Calculated properties

MACE-MPA-0 (machine-learned potential) predicts that CdZn3O4 (space group P-4m2) (remark: without LO-TO splitting) has a maximum zone-center phonon frequency (no LO-TO splitting) of 510 1/cm.